Calculated properties

crystal; space group; system; theory; remark; result
Li1 Ni2 O8 Rh3; Cm; -; DFT (r2SCAN); -; maximum spin magnetic moment on a single atom 1.670 Bohr magnetons
CSiO4; P-3m1; -; PBE+U; doubtful; average electron effective mass 0.44 m_0
B1 Gd1 N2; R-3c; -; PBE+U; -; magnetization M 0.0 μ_B/atom
ordered Zr0.5Ti0.5O2; P-3m1; -; PBE+D3(BJ); -; "single-crystal elastic constant C33 41.12 GPa; single-crystal elastic constant C44 4.46 GPa; isotropic Poisson ratio (VRH) 0.273"
Al2 Co1 Cu1; P4/mmm; -; LDA (VWN); -; magnetization M 0.0 μ_B/atom
Nb2GaCo3; P63/mmc; -; rev-vdW-DF2; -; DOS near EF (about ±0.4 eV) 1.268 states/eV per atom
Te2 W1; -; free-standing 2D crystal, uniaxial strain εyy = +1.6%, y in-plane and ⊥ shortest lattice vector; r2SCAN+rVV10; -; "elastic strain energy 2.593 meV atom⁻¹; 2D uniaxial stress σ (positive in tension) 1.438 N/m"
Bi8 P1 Se3; P3m1; -; DFT (LDA); -; volume per atom 29 Å3/atom